DFT results

Crystal, Space group, Functional, Remark, Result
Sr2GaSbSe5, Cmc21, r2SCAN+rVV10, -, electron mass (along a) 0.14 m_e; electron mass (along c) 0.32 m_e; electron mass (along b) 0.57 m_e
TiPdPt14, "P4/mmm, tetragonal", r²SCAN, -, plasma frequency 4.96 eV; rms Fermi velocity 3.20 ×10⁵ m/s; resistivity times mean free path 7.22 ×10⁻¹⁶ Ω m²; lowest plasma frequency 4.73 eV; highest plasma frequency 5.06 eV; resistivity times mean free path along best axis 7.03 ×10⁻¹⁶ Ω m²
Cu3AsS4, "Pmn2_1, orthorhombic", r²SCAN, -, distance to the next valence band 0.01 eV
TlAcS2, "R-3m, rhombohedral", r2SCAN+rVV10, -, electron mass (in the ab plane) 0.79 m_e; electron mass (along c) 1.4 m_e
Eu2Zn2P3, C2/m, r²SCAN, -, interband ε2 (0.5 eV) 17; interband ε2 (0.75 eV) 12; interband ε2 (1 eV) 8.2; interband ε2 (1.25 eV) 5.3; interband ε2 (1.5 eV) 4.8; interband ε2 (2 eV) 5.1
Y3Mg3Pd2Zn, P-62m, r²SCAN, -, colour CIELAB (L*) 83; colour CIELAB (a*) -2; colour CIELAB (b*) 6; colour CIELAB (C*) 7
MnCu2Al3, P4/mmm, r²SCAN, -, plasma frequency 5.53 eV; rms Fermi velocity 7.92 ×10⁵ m/s; resistivity times mean free path 13.7 ×10⁻¹⁶ Ω m²; lowest plasma frequency 5.25 eV; highest plasma frequency 5.66 eV; resistivity times mean free path along best axis 12.8 ×10⁻¹⁶ Ω m²
MgAg4In, "C2/m, monoclinic", r²SCAN, -, bulk modulus 86 GPa
Cs3BeF5, "I4/mcm, tetragonal", HSE06, -, theoretical band gap 8.0 eV
C12H44N4O16P4, P-1, r2SCAN+rVV10, -, energy of formation -0.8 eV per atom
Sc2CoPt3Si4, P-4m2, r²SCAN, "metallic, and in good metals electrons carry most of the heat", bulk over shear modulus 2.63; longitudinal sound speed 5.18 km/s; transverse sound speed 2.61 km/s; mean sound speed 2.92 km/s; Debye temperature 348 K; minimum lattice thermal conductivity 0.93 W/(m K)
ThSi2-type gadolinium disilicide, -, r²SCAN, -, width of hyperbolic range 0.00 eV; mean interband ε2 from 800 to 2500 nm 48
K3MnH5, "I4/mcm, tetragonal", r²SCAN, -, "electrons per atom (filled shells, K 3p) 6.0; band centre from the valence band top (filled shells, K 3p) -13.18 eV; electrons per atom (filled shells, Mn 3d) 5.3; band centre from the valence band top (filled shells, Mn 3d) -2.12 eV; electrons per atom (filled shells, H 1s) 1.5; band centre from the valence band top (filled shells, H 1s) -1.59 eV"
Cu2RhTeO6, "P-1, triclinic", r²SCAN, -, elastic constant (C24) 6.1 GPa; elastic constant (C25) 1.2 GPa; elastic constant (C26) -1.6 GPa; elastic constant (C34) 18.0 GPa; elastic constant (C35) 24.3 GPa; elastic constant (C36) -4.2 GPa
Cs2MnSiO4, "Cmc2_1, orthorhombic", r2SCAN+U shifted to the HSE06 gap, -, onset of direct absorption at 1 per μm 4.64 eV; theoretical onset above band gap 0.62 eV; onset of direct absorption at 10 per μm 6.58 eV; direct absorption at 589 nm 0.00 per μm; efficiency of an ideal solar cell 0.5 μm thick by direct absorption 0.0 %
Ba2YCoO5, "P2_1/c, monoclinic", r2SCAN+U, -, hole mass (along b) 6.1 m_e; hole mass (at 2° from a) 17 m_e; hole mass (at 2° from the normal to the ab plane) 40 m_e